Computed values

We ran PBEsol on HSE06 geometries on Ge on Y's site next to Ge on Y's site in cubic Y2O3 (Ia-3) (charge +1, spin 1/2, on the Y site with 6 O at a mean 2.28 Å and the Y site with 6 O at a mean 2.28 Å, about C1 symmetry, nucleus: O with 3 Y at 2.17 to 2.23 Å, 2.6 Å from the atom with the most spin) (remark: this charge is never the stable one) and found that its Fermi contact hyperfine coupling a_iso of ¹⁷O is -37.1 MHz, its ¹⁷O anisotropic hfi parameter (A∥ − a)/2 is -10.2 MHz, its e²qQ/h for ¹⁷O is -2.12 MHz and its Voronoi spin population of the atom is 0.083 electrons.
When the solute Ag on the (111) surface of Ir (Fm-3m, #225) (unreconstructed stepped (332) slab, type-B close-packed step edge with a triangular microfacet, terraces 12.5 Å across, 8.1 Å of step per Ag impurity, with Ag on an outermost-layer Ir site at the centre of the terrace taken as zero) is calculated with DFT (PBEsol) (remark: not checked against measurements), the site energy for substitution of a step-edge Ir atom is -0.59 eV, the site energy of the solute embedded in the lower terrace in place of a top-layer iridium atom at the step foot is 0.95 eV, the site energy of the solute adsorbed at the step, with a bulk reservoir for the extra iridium atom is -0.59 eV and the terrace adatom site energy E_site (bulk reference for the extra host Ir atom) is -0.05 eV.